{"formula": "Ir", "sg": "Fm-3m", "case": "cleavage through a sheet of Pd on Ir sites in the (111) plane, 3.91 Pd per nm² or 1 per 4 primitive cells of the plane, neutral cell, cut between atomic planes 2.22 Å apart", "xc": "DFT (r2SCAN)", "remark": "this method missed its lab check", "change in the relaxed work of separation per Pd atom (its segregation energy from the crystal to the new surface, negative if it embrittles) [eV]": -0.55, "relative change in the relaxed work of separation (from the pure crystal's) [%]": -6.8}